{"formula": "C7H13EuN2O12", "sg": "P-1", "xc": "r2SCAN+rVV10", "average Bader charge of N [e]": -1.28, "average Bader charge of H [e]": 0.59, "average Bader charge of Eu [e]": 2.27, "average Bader charge of C [e]": 1.10, "average Bader charge of O [e]": -1.26}
{"formula": "La-Ag-Al compound La3Ag2Al9", "sg": "Immm, no. 71", "xc": "r²SCAN", "average Bader charge of La [e]": 1.28, "average Bader charge of Ag [e]": -1.42, "average Bader charge of Al [e]": -0.11}
{"formula": "lanthanum vanadium arsenide (LaVAs3)", "sg": "Pbcm, no. 57", "xc": "r²SCAN", "average Bader charge of La [e]": 1.58, "average Bader charge of V [e]": 1.09, "average Bader charge of As [e]": -0.89}
{"formula": "Sr-Ir-Al compound SrIrAl", "sg": "P4/nmm, no. 129", "xc": "r²SCAN", "average Bader charge of Sr [e]": 1.28, "average Bader charge of Ir [e]": -3.17, "average Bader charge of Al [e]": 1.88}